First-principles data

ZrTaSiGe (Pmmm)
functional: PET-OMAD-S (machine-learned potential)
formation energy referenced to the Pmmm phases of Zr2SiGe and Ta2SiGe: 17.97 meV/atom